We ran r2SCAN meta-GGA on BaAg2Sn2 [I4/mmm] and found that its C11 is 69.1 GPa, its C12 is 34.2 GPa, its C13 is 47.9 GPa, its C33 is 70.4 GPa, its C44 is 21.4 GPa and its C66 is 17.6 GPa.
When BaCaPt2Ga4 [Amm2] is calculated with r2SCAN meta-GGA, the C44 is 16.4 GPa, the C55 is 22.0 GPa and the C66 is 52.9 GPa.
We ran r2SCAN meta-GGA on Hf2Pd4ZnAl [P-3m1] and found that its C11 is 238 GPa, its C12 is 137 GPa, its C13 is 115 GPa, its C33 is 256 GPa, its C44 is 41.6 GPa and its C14 is 4.5 GPa.
We ran r2SCAN meta-GGA on MnV2Se4 [C2/m] and found that its C11 is 112 GPa, its C12 is 32.0 GPa, its C13 is 35.8 GPa, its C22 is 135 GPa, its C23 is 45.0 GPa and its C33 is 121 GPa.
When elemental manganese (Mn) [Cmcm] is calculated with r2SCAN meta-GGA, the C11 is 117 GPa, the C12 is 67.2 GPa, the C13 is 7.4 GPa, the C22 is 147 GPa, the C23 is 26.1 GPa and the C33 is 187 GPa.
We ran r2SCAN meta-GGA on HfNiIr [P63/mmc] and found that its C11 is 353 GPa, its C12 is 224 GPa, its C13 is 127 GPa, its C33 is 443 GPa and its C44 is 69.9 GPa.
When BaZn2AlGe [Imm2] is calculated with r2SCAN meta-GGA, the C44 is 50.7 GPa, the C55 is 57.8 GPa and the C66 is 37.5 GPa.
We ran r2SCAN meta-GGA on Cu2ZrTeSe2 [C2/m] and found that its C44 is 18.3 GPa, its C55 is 19.0 GPa, its C66 is 20.2 GPa, its C15 is 14.6 GPa, its C25 is 6.0 GPa and its C35 is 6.6 GPa.
We ran r²SCAN+rVV10 on C8H7BaNO5 [P-1] and found that its C24 is -5.6 GPa, its C25 is 5.9 GPa, its C26 is -13.4 GPa, its C34 is 2.5 GPa, its C35 is 18.4 GPa and its C36 is -3.7 GPa.
We ran r2SCAN meta-GGA on Cu6GaO8 [Fm-3m] and found that its C11 is 218 GPa, its C12 is 124 GPa and its C44 is 18.5 GPa.
When ZrTi2In [P4/mmm] is calculated with r2SCAN meta-GGA, the C11 is 113 GPa, the C12 is 107 GPa, the C13 is 79.7 GPa, the C33 is 117 GPa, the C44 is 66.2 GPa and the C66 is 90.8 GPa.
When Mg2Al4Si5O18 [Cccm] is calculated with r2SCAN meta-GGA, the C11 is 212 GPa, the C12 is 97.6 GPa, the C13 is 98.1 GPa, the C22 is 218 GPa, the C23 is 93.2 GPa and the C33 is 190 GPa.